Simulation summary

| crystal | system | theory | remark | result |
|---|---|---|---|---|
| gas-phase dissociative ionization e⁻ + tBu-amd → (CH3)3CNCNC(CH3)3 + CH3⁺ + 2 e⁻ | parent molecule: the neutral radical of the N,N'-di-tert-butylacetamidinato ligand | ωB97M-V//ωB97X-D3(BJ) | not checked against measurements | 0 K thermochemical threshold energy 10.38 eV |
| neutral aqueous hydrolysis of Ge(OGeH$_3$)(OH)$_2$–OGeH$_3$ (a cluster mimicking GeO$_2$) at the Ge–O bond | 3 further explicit waters, in pure water, associative path | ωB97M-V/C-PCM//B3LYP-D4 | this method missed its lab check; in ωB97M-V/SMD it lies below a neighboring minimum, so is no barrier from that side | Gibbs free energy of the first transition state (Ge-O bond formation) relative to the separated reactants at 25 °C 33.1 kJ/mol; ΔG(TS2, 2 H transfers) vs. separated reactants at 25 °C 63.4 kJ/mol; Gibbs free energy of TS3 (H transfer) relative to the separated reactants at 25 °C 55.3 kJ/mol |
| free pair of neutral magnesium and tantalum atoms | lowest electronic state found, spin-unrestricted | scalar-relativistic r2SCAN | - | twice the total spin projection (2S_z) at 2.2 Å 5; twice the total spin projection (2S_z) at 2.4 Å 5; twice the total spin projection (2S_z) at 2.6 Å 5 |
| clean tungsten (110) surface | ZrCl4 adsorbed on a full inhibitor layer of (dimethylamino)trimethylsilane (bound by SiMe3(NMe2) → SiC5H14N* + ½ H2; 2.0 per nm²), 1.48 nm² cell | rev-vdW-DF2//r2SCAN+rVV10 | not checked against measurements; the inhibitors move aside, over an unknown barrier | molecular adsorption energy (negative if bound) -1.46 eV |